Simulation summary

LDA run on Rb2NaInI4 (P2/m, No. 10) finished: electron effective mass = 0.51 electron masses
HSE06 run on K2NaBi (P63/mmc, No. 194) finished: formation energy = -0.46 eV per atom
BEEF-vdW run on ordered Sr0.25Ca0.75S (P4/mmm, No. 123), +1.5% uniaxial deformation along [110], cell otherwise fixed finished: energy relative to the unstrained cell = 1.701 meV/atom, uniaxial stress, positive in tension = 1.543 GPa
HSE06 run on Pb3Hf2SnO9 (P3m1) finished: volume = 14.2 Å³ per atom
PET-MAD-S 1.6 (machine-learned potential) run on ScHfMo4 (F-43m, No. 216) (remark: without LO-TO splitting) finished: highest zone-center phonon = 341 cm⁻¹
HSE12 run on TaSTe (F-43m, No. 216) finished: computed band gap = 0.00 eV
MS-B86bl run on barium disilicide (P6/mmm, No. 191) finished: density of states within about 0.2 eV of the Fermi level = 0.556 states/eV per atom, mean Fermi velocity = 5.837 10⁵ m/s
PBEsol run on CaAl2C2 (P-3m1), at 8 GPa finished: volume = 12.2 Å³ per atom
r²SCAN run on AlB3N4 (P-4m2, No. 115) finished: lowest optical phonon at the zone centre (negative if imaginary) = 293.2 cm⁻¹
LDA run on PbSi3CGe3 (Amm2, No. 38), +2.25% biaxial strain parallel to (010) finished: volume = 19.0 Å³ per atom
rigid-ion Morse (force field) run on titanium orthosilicate (I-4, No. 82), -1% biaxial strain parallel to (001) finished: energy relative to the unstrained cell = 1.130 meV/atom, mean in-plane stress, positive in tension = -0.925 GPa
r²SCAN run on indium phosphate (I-4, No. 82) finished: electron effective mass = 0.60 electron masses
HSE06 run on InBP2 (R3m, No. 160), +1.2% [1-100] uniaxial strain finished: computed band gap = 0.59 eV
LDA run on LaAs2O4Br (P4/mmm, No. 123) finished: volume = 14.8 Å³ per atom
MS-B86bl run on CdTa2O6 (C2/m) finished: formation energy = -2.32 eV per atom
r2SCAN+rVV10 run on CdZnGeO4 (Pmc21, No. 26) finished: volume = 11.6 Å³ per atom